Calculated properties

Calculations on Ag2SiSe3 [Cmc21, no. 36] with AMSET without the carriers' screening of phonons (r²SCAN's bands fitted to HSE06's, with spin-orbit coupling) yield a maximum n-type power factor along the best axis at 600 K (AMSET) of 6.3 μW/(cm K²), a σ (AMSET, n_e = 10¹⁹ cm⁻³, T = 600 K) of 140 S/cm and an AMSET carrier mobility at an n-type doping level of 10¹⁹ cm⁻³ and T = 600 K of 87 cm2/V·s.

Calculations on LiAlTe2 [I-42d, no. 122] with derived from AMSET without the carriers' screening of phonons (r²SCAN's bands fitted to HSE06's, with spin-orbit coupling), and from the phonons' Boltzmann equation (r²SCAN) yield a peak n-type ZT at 300 K with the calculated lattice thermal conductivity of 0.0368.

Calculations on Rh2InGe [P21/c, no. 14] with phonons alone in r²SCAN, at 300 K yield a r2SCAN electron mean free path at 300 K, including any spin-orbit correction of 6.4 nm and a phonon contribution to the electrical resistivity at 300 K at the r2SCAN level, with any spin-orbit coupling (SOC) correction included of 31.49 μΩ·cm.

With r2SCAN, we obtain for a Ga2Se5(001) slab [C2/m, no. 12] a surface energy σ of 0.05 J m⁻².

Calculations on gamma-Ca2SiO4 [Pnma] with r²SCAN+rVV10 yield a density of 3.01 g/cc, a signed distance to the hull of all other phases (positive above) of -21 meV/atom and a cohesive energy E_c of 6.32 eV per atom. As measured, it has a density of 2.97 g/cm³ (γ, 298 K).

Calculations on CsNO3 [Pmmn, no. 59] with r²SCAN+rVV10 yield a total magnetic moment per atom of 0.00 Bohr magnetons per atom.

Calculations on MgZn4O5 [Cm] (temperature: 300) with r2SCAN yield a phonon thermal conductivity κ_ph in the direction where it is highest, from the Boltzmann equation with r2SCAN at 300 K of 27.71 W m⁻¹ K⁻¹, an average LTC at 300 K excluding isotope scattering, from r2SCAN Boltzmann transport calculations of 25.89 W m⁻¹ K⁻¹, a four-phonon scattering rate of heat-carrying phonons normalized to their total rate at 300 K (Boltzmann equation, r2SCAN functional) of 9.1 %, a phonon MFP at 50% of cumulative κ_L at 300 K from the Boltzmann transport equation with r2SCAN of 140.2 nm, a κ_L along a at 300 K (BTE, r2SCAN) of 21.92 W m⁻¹ K⁻¹ and a lattice contribution to the thermal conductivity along b at 300 K (Boltzmann transport, r2SCAN meta-GGA) of 27.71 W m⁻¹ K⁻¹.

With r2SCAN, we obtain for Mg3SiO5 [P63mc, no. 186] a modulus of elasticity in shear of 60 GPa and a Young modulus of 157 GPa.

Calculations on CuGaAl4Se8 [P-4, no. 81] with r2SCAN yield a density of 4.36 g/cc, a signed distance to the hull of all other phases (positive above) of 14 meV/atom and a cohesive energy E_c of 3.82 eV per atom.

Calculations on a Ti3ON(10-1) slab [Pm, no. 6] with r2SCAN yield a surface energy σ of 1.97 J m⁻².

Calculations on a Hf2Mn(110) slab [Fd-3m, no. 227] with r2SCAN yield a surface energy σ of 2.00 J m⁻².

With r2SCAN, we obtain for Al4TiO8 [C2/m] an average sound velocity v_m of 5.94 km s⁻¹, a fastest elastic wave speed in any crystal direction of 11.06 km s⁻¹, a lowest elastic wave velocity along any direction of 4.59 km s⁻¹, a characteristic acoustic impedance of the polycrystalline material of 34.0 MRayl and a minimum lattice thermal conductivity at 300 K (Cahill model) of 1.60 W m⁻¹ K⁻¹.